Computed values

| crystal | symmetry | case | functional | remark | result |
|---|---|---|---|---|---|
| monoclinic CaV2O6 | #12 | W_{V}, 1 in every 6 substituted | r2SCAN | - | total magnetic moment per cell 1.001 μB; maximum atom-resolved spin moment 0.335 μB |
| SrPdAl3 | - | (100) film, about 13 Å thick, with Mg for the outermost Al | HISS | - | density of states within about 0.2 eV of the Fermi energy 0.364 states/eV per atom |
| orthorhombic BaTiO3 | #20 | Sc_{Ti} (site 2 of 2), 1 in every 6 substituted | r2SCAN+D3(BJ) | - | substitution energy 1.7 eV |
| (11-20)-oriented trigonal Mo2CoNi2Si4 surface | #164 | 3.8 Å thick film | HSEsol | - | electron work function 4.8 eV |
| tetragonal YRh4NiGa2 | #123 | Y_{Ga}^{0} (8-fold site), relative to the pure elements, supercell of 32 atoms | PBEsol | - | E_form 1.1 eV |
| (010)-oriented monoclinic TaMo surface | #12 | 4.5 Å thick film | HSE06 | - | calculated Eg 0.0 eV |
| monoclinic CrTi3C3N | #8 | V_{C}^{0} (site 1 of 3), relative to the pure elements, supercell of 32 atoms | HSE06 | doubtful: it includes the strain energy of another functional's geometry | E_form 1.5 eV |
| (100)-oriented tetragonal CaCo2B2N surface | #139 | 3.4 Å thick film | HSE06 | doubtful | electron work function 3.8 eV |